Simulation summary

Co<sub>6</sub>Ni<sub>3</sub>Cu (Amm2) by SevenNet-0 (machine-learned potential) (remark: without LO-TO splitting) -> highest optical phonon frequency at Γ 269 cm-1